the formation of trigonal-bipyramidal [InBr2(H2O)3]⁺(aq) from octahedral [InBr2(H2O)4]⁺(aq) (both singlets) (balanced with H2O(l)) was studied in r2SCAN-D4/SMD//B3LYP-D4 with no outer waters (remark: not checked against measurements), where its ΔG⦵ at 25 °C equals 21.0 kJ mol⁻¹.

Within ωB97M-V/SMD//B3LYP-D4 with no outer waters, the aqueous conversion of [Co(NO3)3(H2O)3]⁻ (octahedral, quartet, ligand bound by 3 O) to [Co(NO3)3(H2O)2]⁻ (capped trigonal prismatic, quartet, ligand bound by 5 O) (balanced by liquid water; ligand, in any protonation state: nitrate) (remark: not checked against measurements) is found to have a ΔG⦵ at 25 °C of -1.8 kJ mol⁻¹.

the aqueous conversion of [TaOF2(OH)2(H2O)]⁻ (distorted octahedral, singlet) to [TaOF2(OH)2]⁻ (square pyramidal, singlet) (balanced with H2O(l)) was studied in PBE0-D3(BJ)/SMD//B3LYP-D4 with no outer waters (remark: not checked against measurements), where its ΔG⦵ at 25 °C equals 2.2 kJ mol⁻¹.

Within LC-ωPBE-D3(BJ)/SMD//B3LYP-D4 with no outer waters, the aqueous conversion of [Ce(C3H6NO2)(H2O)7]²⁺ (capped square antiprismatic, doublet, ligand bound by 1 amine N and 1 carboxyl O) to [Ce(C3H6NO2)(H2O)7]²⁺ (dodecahedral, doublet, ligand bound by 1 carboxyl O) (ligand, in any protonation state: L-alaninate) (remark: not checked against measurements) is found to have a ΔG⦵ at 25 °C of 13.7 kJ mol⁻¹.

Within LC-ωPBE-D3(BJ)/SMD//B3LYP-D4 with no outer waters, the aqueous conversion of [WOF3(OH)(H2O)]⁻ (distorted octahedral, doublet) to [WOF3(OH)]⁻ (trigonal bipyramidal, doublet) (balanced with H2O(l)) (remark: not checked against measurements) is found to have a ΔG⦵ at 25 °C of 1.4 kJ mol⁻¹.

Within LC-ωPBE-D3(BJ)/SMD//B3LYP-D4 with no outer waters, the aqueous conversion of [Fe(C5H8NO4)(OH)(H2O)3]⁺ (octahedral, sextet, ligand bound by 1 amine N and 1 carboxyl O, protonated at carboxyl O) to [Fe(C5H8NO4)(OH)(H2O)4]⁺ (octahedral, sextet, ligand bound by 1 carboxyl O, protonated at amine N) (balanced by liquid water; ligand, in any protonation state: L-glutamate) (remark: not checked against measurements) is found to have a ΔG⦵ at 25 °C of 17.4 kJ mol⁻¹.

the aqueous conversion of [Ca(C2H4O7P2)(H2O)5]²⁻ (capped octahedral, singlet, ligand bound by 2 phosphoryl O, protonated at alcohol O) to [Ca(C2H4O7P2)(H2O)4]²⁻ (octahedral, singlet, ligand bound by 2 phosphoryl O, protonated at alcohol O) (balanced by liquid water; ligand, in any protonation state: 1-hydroxyethane-1,1-diphosphonate) was studied in ωB97M-V/SMD//B3LYP-D4 with 12 explicit outer waters and a learned potential's vibrations (remark: not checked against measurements; unsure by about 10 kJ/mol), where its ΔG⦵ at 25 °C equals 12.0 kJ mol⁻¹.

Within PBE0-D3(BJ)/SMD//B3LYP-D4 with no outer waters, the aqueous conversion of [Hg(CH2N5)2(H2O)2] (distorted seesaw, singlet, ligand bound by 2 ring N) to [Hg(CH2N5)2] (linear, singlet, ligand bound by 2 ring N) (balanced by liquid water; ligand, in any protonation state: 5-aminotetrazolate) (remark: not checked against measurements) is found to have a ΔG⦵ at 25 °C of -9.9 kJ mol⁻¹.